crystal, symmetry, case, method, result
In3Al3P5Sb, Pm, "Cd at the In position (next to 3 P and 1 Sb), substituted fraction x = 1/6", HSE06 hybrid DFT, computed energy separation between the highest filled and lowest empty states 0.000 eV
KTlTe5, Cm, "Pb at the Tl position, substituted fraction x = 1/4", r²SCAN+rVV10, computed energy separation between the highest filled and lowest empty states 0.000 eV
Ga2AsBi, I-42d, -, MS0, computed energy separation between the highest filled and lowest empty states 0.000 eV
In3P2Sb, P3m1, -, DFT (PBEsol), computed energy separation between the highest filled and lowest empty states 0.000 eV
B7N4P3, Imm2, "C at the N position (site 3 of 4), with 12.5% carbon", DFT (PBEsol), computed energy separation between the highest filled and lowest empty states 0.000 eV
Ge2Sb4SeTe7, Pm, "I substituting for Te (site 2 of 7), 1 in 14", HSE06 hybrid DFT, computed energy separation between the highest filled and lowest empty states 0.000 eV
Rb5AgO2Te, P4/mmm, "neutral Te on the Ag site, 36-site supercell", DD-PBE0, computed energy separation between the highest filled and lowest empty states 2.254 eV; net spin magnetisation per cell 1 μB; largest on-site spin moment 0.285 μB
Ga3AlAs2Sb2, Amm2, "Ge substituting for As (next to 2 Al and 2 Ga), 25% Ge", WC, computed energy separation between the highest filled and lowest empty states 0.000 eV
MgHg3SeTe3, R3m, "As at the Te position (next to 1 Hg and 3 Mg), substituted fraction x = 1/12", r²SCAN+D3(BJ)+SOC, computed energy separation between the highest filled and lowest empty states 0.000 eV
K2CdSnS4, C2, "neutral K interstitial, 32-site supercell", r²SCAN50, computed energy separation between the highest filled and lowest empty states 3.024 eV; net spin magnetisation per cell 1 μB; largest on-site spin moment 0.219 μB
Cd5ZnS5Te, P3m1, -, r2SCAN meta-GGA, computed energy separation between the highest filled and lowest empty states 0.171 eV
K3NaZn2Sn2, Pm, "neutral Zn on the Na site, 32-site supercell", DFT (PBEsol), computed energy separation between the highest filled and lowest empty states 0.000 eV